Computed values

compound  theory  remark  result
gas-phase dissociative electron attachment e⁻ + Si(allyl)(OMe)3 → Si(OMe)3⁻ + allyl  r2SCAN-D4//ωB97X-D3(BJ)  not checked against measurements  thermochemical onset at 0 K 1.81 eV
gas-phase reaction CH3NHCN → CH3NCN + H  ωB97M(2)//PBE0-D3(BJ)  not checked against measurements  enthalpy change for the reaction at 298 K 385.3 kJ mol⁻¹